Calculated properties

Within r2SCAN meta-GGA, MgLaPd4In2 (R-3m) is found to have a DOS within ~0.4 eV of E<sub>F</sub> of 0.471 states/eV per atom.
FePtCo<sub>2</sub>Mn<sub>8</sub> (Pm) was studied in HSE06 hybrid DFT (remark: doubtful: the cell isn't fully relaxed), where its magnetic moment equals 3.38 μB per atom.
Within HSE06 hybrid DFT, an O<sub>N</sub> center (site 1 of 6) in Sc<sub>4</sub>InAlN<sub>6</sub> (P3m1) (sublattice concentration 1/24) (remark: doubtful: the k-mesh, or the interpolation on it, may be too coarse) is found to have a calculated largest spacing between adjacent energy levels near the Fermi level of 1.540 eV.
Within r2SCAN+SOC, the (010) surface of HgZnSSe (Pm) (14.1 Å film) (remark: doubtful: it includes the strain energy of another functional's geometry) is found to have a γ<sub>surf</sub> of 0.24 J m-2.
A neutral Mg vacancy (site 2 of 3) in CaMg5Se6 (C2/m) (36-atom cell, from the pure elements) was studied in DFT-LDA (remark: doubtful: it includes the strain energy of another functional's geometry), where its formation enthalpy equals 4.57 eV.
ZrMnZn<sub>2</sub>Cu<sub>2</sub> (Imm2) was studied in DFT (PBEsol), where its formation enthalpy equals -0.11 eV/atom.
Within HSEsol, the (100) surface of ThCuPO (P4/nmm) (7.7 Å film) is found to have a calculated bandgap of 0.49 eV.
Sc3GaCN (P-3m1) was studied in optB88-vdW, where its DOS within ~0.4 eV of E<sub>F</sub> equals 0.597 states/eV per atom.
Within optB88-vdW, Mo<sub>4</sub>WAl (C2/m) is found to have a calculated bandgap of 0.00 eV.
CsRbPdSe<sub>2</sub> (100) (Imm2) (15.3 Å thin film) was studied in HSE06 hybrid DFT, where its valence band maximum below the vacuum level equals 2.62 eV.
Within HSE12, Sc<sub>2</sub>HfRu<sub>3</sub> (101) (P4/mmm) (9.1 Å thin film) is found to have a DOS within ~0.2 eV of E<sub>F</sub> of 0.344 states/eV per atom.
The (100) surface of RhNi4Cu4 (I4/mmm) (7.6 Å film) was studied in WC, where its WF equals 4.37 eV.
Within HSE06 hybrid DFT, a Lu<sub>Sc</sub> center (4-fold site) in Sc<sub>5</sub>Si<sub>2</sub>Sb (Fmmm) (sublattice concentration 1/20) is found to have a substitution energy E<sub>sub</sub> of 0.33 eV.
A Sn<sub>i</sub><sup>0</sup> center in Cd<sub>2</sub>SnSi<sub>2</sub>O<sub>8</sub> (C2/m) (pure-element reservoirs, 26-atom supercell) was studied in r2SCAN meta-GGA (remark: doubtful: two programs disagree under PBEsol), where its formation enthalpy equals 0.27 eV.
A Ni<sub>Pt</sub> center (next to 12 Pt) in Pt<sub>7</sub>Cu (Fm-3m) (sublattice concentration 1/28) was studied in HSE06 hybrid DFT, where its DOS within ~0.4 eV of E<sub>F</sub> equals 0.836 states/eV per atom.
Hf<sub>2</sub>ZrSe<sub>6</sub> (C2/m) was studied in rev-vdW-DF2 (remark: doubtful: the gap is so narrow that the bands may be inverted), where its m<sub>h</sub>* (harmonic average over directions) equals 0.277 mₑ.
Ag<sub>2</sub>GeS<sub>2</sub>Te (100) (Imm2) (6.2 Å thin film) was studied in r2SCAN meta-GGA, where its valence band maximum below the vacuum level equals 5.42 eV.
Within EAM (force field), Al<sub>2</sub>Mo<sub>5</sub> (R-3m) is found to have a cell volume per atom of 16.2 Å^3/atom.
Within DFT (PBEsol), a thin film exposing the (100) face of molybdenum monoboride (~8 Å thick, outermost Mo replaced by Fe) is found to have a ⟨d<sub>NN</sub>⟩ of 2.005 Å, a vertical distance between the top and bottom atoms of 6.076 Å and a distance from a substituted site to the nearest host atom in the film of 2.050 Å.
A B<sub>C</sub> center (site 1 of 6) in TiMoSiC<sub>3</sub> (P3m1) (sublattice concentration 1/18) was studied in DFT (PBEsol), where its DOS within ~0.4 eV of E<sub>F</sub> equals 0.288 states/eV per atom.
The (100) surface of K2TlPO4 (Imm2) (5.7 Å film) was studied in DFT-LDA, where its valence band maximum below the vacuum level equals 3.43 eV.
A v<sub>Ga</sub><sup>0</sup> center in LaPdGa<sub>2</sub>Al<sub>4</sub> (P4/mmm) (pure-element reservoirs, 32-atom supercell) was studied in PET-OMat-S (machine-learned potential), where its formation enthalpy equals 1.26 eV.
An Y<sub>Bi</sub><sup>0</sup> center in Y<sub>4</sub>BiAs<sub>2</sub>Se (P2/m) (simulation box of 32 atoms) was studied in DFT (PBEsol), where its DOS within ~0.4 eV of E<sub>F</sub> equals 0.501 states/eV per atom.
Within DFT (PBEsol), GdP<sub>5</sub> (P2<sub>1</sub>/m) is found to have a minimum nearest-neighbour distance of 2.169 Å.